First-principles data

crystal & symmetry & case & theory & remark & result \\
\hline
SiO$_2$(101) (α-cristobalite, 4.9 single silanols/nm²) & - & band of the antisymmetric Hf-Cl stretch of Cl bonded to Hf (mixed with the torsion of OH bonded to Si; one mode per cell) at the reacting site before the step O-HfCl3* + H2 → O-HfHCl2* + HCl (earlier: HfCl4 binds at O-H and loses Cl as HCl), cell area 1.6 nm² & HSE06-D3(BJ) & - & mean length of the stretching bonds 2.360 Å \\
the reaction MoCl5(g) + 9/2 SiH3N(CH3)2(g) → MoSi2(s) + 9/2 CH3NCH2(g) + 5/2 SiCl2(g) + 9 H2(g) & - & - & rev-vdW-DF2 & this method missed its lab check, putting depositions too far uphill & electronic reaction energy 5.05 eV; reaction free energy with each gas at 1 bar (200 °C) -2.46 eV; reaction free energy with each gas at 1 bar (300 °C) -3.78 eV; reaction free energy with each gas at 1 bar (400 °C) -5.11 eV \\
near-interface N dangling bond back-bonded to three Ga for Si$_3$N$_4$ on polar GaN faces & - & 0.8 Å into the GaN from interface 2, the N face, (000-1), of GaN against Si3N4, total charge 0, reaction: N• + H2 → N-H + H & LC-ωPBE & one path at one site in one model; not checked against measurements & reaction energy from separated reactants to separated products -0.44 eV \\
elementary step cyclo[CH(SiCl)CHCHCHCH]* → cyclo[CH(Si)CHCHCHCH]* + Cl* on NiSi(010) with mixed Ni/Si termination (lattice setting b < a < c) & - & - & optB88-vdW//rev-vdW-DF2 & not checked against measurements & reaction energy (each species adsorbed separately) 0.11 eV \\
TiSi2 & Fddd & dissolved Os, rich limits set by the pure elements or spontaneous vacancies, ignoring other compounds & optB86b-vdW on r2SCAN geometries & not checked against measurements & equilibrium activation energy of diffusion as an interstitial, from its most stable site (Ti-rich) 2.55 eV; equilibrium activation energy of diffusion as an interstitial, from its most stable site (Si-rich) 4.12 eV \\
diamond (C) & - & point defect Ag$_\text{C}$, charge +2, spin 1/2, about C3v symmetry, nucleus: C with 4 C at 1.53 to 1.56 Å, 2.55 Å from the atom with the most spin, mean of 6 alike & PBEsol on HSE06 geometries & - & isotropic ¹³C hyperfine coupling a 4.36 MHz; axial ¹³C hyperfine coupling b (A∥ = a + 2b) 1.24 MHz; net spin on the atom (in its Voronoi cell) 0.008 electrons \\
amorphous In-Ga-Zn oxide (In:Ga:Zn = 2:3:1) & - & Ga atom (bonded to 4 O; 2.99 Å from the defect) at interstitial H (charge +1; as a hydroxyl; nearest metals Ga at 2.3 Å, Ga at 2.6 Å, In at 2.6 Å, In at 3.0 Å and Ga at 3.0 Å) & HSE06 on r2SCAN geometries & such values missed their lab check; a learned potential made the glass; the sign means little, as η is near 1 & quadrupole coupling C_Q of ⁷¹Ga 8.4 MHz \\
clean α-Al$_2$O$_3$(0001) & - & surface Al atom (bonded to 5 O; 0.7 Å below the adsorbate-free surface's top heavy atom) beside intact adsorbed SnCl4, at a coverage of 0.73/nm² & r2SCAN+rVV10 & partly dissociated, with a bond stretched by over 18%; at best metastable, as a reacted form is lower & shortest bond length Al-O 1.72 Å; longest bond length Al-O 2.08 Å \\
amorphous In-Ga-Zn oxide (In:Ga:Zn = 1:4:1) & - & Ga atom (bonded to 4 O at 1.83 to 1.93 Å), defect-free, quenched sample 5 & LAK on r2SCAN geometries & such values missed their lab check; a learned potential made the glass; the sign means little, as η is near 1 & quadrupole coupling C_Q of ⁷¹Ga -15.5 MHz \\
zinc-blende InP & F-43m & Pt on In's site, net spin 3 μB at charge 0 and 2 μB at charge -1 & HSE06 + one-dimensional multiphonon theory & the spin is unsure; from an extrapolated curve; such values missed their lab check badly, and real capture can be far faster & direct multiphonon capture cross-section at 300 K (electron capture at charge 0) 9e-19 cm²; direct multiphonon capture cross-section at 150 K (electron capture at charge 0) 5.2e-20 cm²; direct multiphonon capture cross-section at 450 K (electron capture at charge 0) 4.9e-18 cm²; direct multiphonon capture coefficient at 300 K (electron capture at charge 0) 3.7e-11 cm³/s; activation energy of the capture cross-section near 300 K (electron capture at charge 0) 0.11 eV \\
single Ga atom adsorbed on the pristine β-Si$_3$N$_4$(0001) surface & - & - & transition-state theory on r2SCAN+rVV10 & this method missed its lab check on barriers; the adatom is metastable, as it's lower once it enters or rearranges the surface; the surface is metastable, as it has a lower form; the prefactor is assumed, and may be tenfold off & rate per path of hopping in the easiest direction (25 °C) 210 s⁻¹; rate per path of hopping in the easiest direction (100 °C) 33000 s⁻¹; rate per path of hopping in the easiest direction (250 °C) 1.2e+07 s⁻¹; rate per path of hopping in the easiest direction (400 °C) 3.2e+08 s⁻¹ \\
gas-phase formation of WH$_3$(CH$_3$)$_3$ and CH$_4$ from WH$_2$(CH$_3$)$_4$ and H$_2$ by protonolysis & - & - & PW6B95-D3(BJ)//ωB97X-D3(BJ) & the same calculation in ωB97M-V missed its lab check on transition metals' reaction enthalpies & reaction enthalpy at 298 K -73.7 kJ/mol \\